Simulation summary

With r2SCAN+rVV10, we obtain for the 8-cation-layer unsupported (100) slab of anatase TiO2 (space group I41/amd) ((2×1) surface cell of 72 Å², 4 HF adsorbed per side) (remark: not checked against measurements; these methods wrongly put other TiO2 phases below rutile) a relative energy (bulk P42/mnm rutile plus free HF at 0 K taken as zero) of -109.7 meV per cation and an E_rel of the parent bulk (ref. bulk rutile, P42/mnm) of -4.3 meV per cation.